An O atom (bonded to 2 In, 1 Ga and 1 Zn; 3.83 Å from the defect) at an O vacancy holding one H (charge -1; as H on metal; the missing O was bonded to 2 In and 1 Ga; nearest metals Ga at 1.8 Å, In at 2.2 Å, In at 2.5 Å, Ga at 3.2 Å and In at 3.5 Å) in amorphous InGaZnO₄ with a low mass density of 5.24 g cm⁻³ was studied in LAK on r²SCAN geometries (remark: such values missed their lab check; a learned potential made the glass; metals trap two of the electrons, and in HSE06 such forms are almost never as stable as charge +1; includes a lasting rearrangement of the glass), where its C_Q (e²qQ/h) of ¹⁷O equals -2.58 MHz.